DFT results

compound  system  method  zero-point energy [eV]
gaseous YH(NMe2)2  name: bis(dimethylamido)hydridoyttrium  ωB97X-D3(BJ)  4.548
gaseous Ru(vtms)(CO)4  name: tetracarbonyl(vinyltrimethylsilane)ruthenium  ωB97X-D3(BJ)  5.194
gaseous Nb(tBu)Cl4  name: (tert-butyl)tetrachloroniobium  ωB97X-D3(BJ)  3.471
gaseous Hf(OMe)4(py)⁺  doublet, cation of: tetramethoxo(pyridine)hafnium  ωB97X-D3(BJ)  6.976
gaseous TiCl3(hmds)⁻  doublet, anion of: (bis(trimethylsilyl)amido)trichlorotitanium  ωB97X-D3(BJ)  6.369
gaseous TaCl4(NiPr2)⁻  doublet, anion of: tetrachloro(diisopropylamido)tantalum  ωB97X-D3(BJ)  5.455
gaseous Hf(NMe2)3(OSiH3)⁺  doublet, cation of: tris(dimethylamido)(siloxo)hafnium  ωB97X-D3(BJ)  7.471
gaseous RhCp(CO)(thf)⁺  doublet, cation of: carbonyl(cyclopentadienyl)(tetrahydrofuran)rhodium  ωB97X-D3(BJ)  5.814
gaseous MnCp(CO)(PH3)⁻  doublet, anion of: carbonyl(cyclopentadienyl)(phosphine)manganese  ωB97X-D3(BJ)  3.240
gaseous MgPh2⁺  doublet, cation of: diphenylmagnesium  ωB97X-D3(BJ)  4.928
gaseous Zr(SiH3)(NMe2)3  name: tris(dimethylamido)(silyl)zirconium  ωB97X-D3(BJ)  7.358